## tetragonal In4GeSb2Te [I-42m]
SG4 results
C44: 25.09 GPa
ν (Hill average): 0.305
vL (polycrystal): 3.478 km/s
shear sound speed (polycrystalline): 1.843 km/s
ΘD (elastic): 190.6 K